PBEsol on HSE06 geometries gives F on O's site next to Lu on Hf's site in monoclinic HfO2 (space group P21/c) (charge +1, spin 1/2, on the O site with 3 Hf at a mean 2.08 Å, about C1 symmetry, nucleus: Lu with 6 O at 2.14 to 2.38 Å and 1 F at 2.22 Å, part of the defect, 2.38 Å from the atom with the most spin) (remark: the isotropic part lacks core polarization) an isotropic ¹⁷⁵Lu hyperfine coupling a of -11.3 MHz and an axial ¹⁷⁵Lu hyperfine coupling b (A∥ = a + 2b) of 4.69 MHz.